Simulation summary

At the HSE06@PBE level, YKS2 (No. 166) (-1.5% biaxial strain in the (0001) plane) shows a calculated lowest direct bandgap of 4.085 eV.
At the SevenNet-0+D3(BJ) (machine-learned potential) level, Zn2Cd2S3Se (No. 160) shows a mean atomic volume of 23.0 Å³/atom.
At the PBE level, NbTa2Ti3C6 (No. 156) (+2.4% biaxial strain in the (0001) plane) shows a mean density of states in a window of roughly ±0.4 eV centred on EF of 0.298 states/eV per atom.
According to RPBE, parascandolaite (MgKF3) (+1% biaxial strain in the (110) plane, other dimensions held) has an average in-plane stress (σxx + σyy)/2 (tensile > 0) of 1.342 GPa.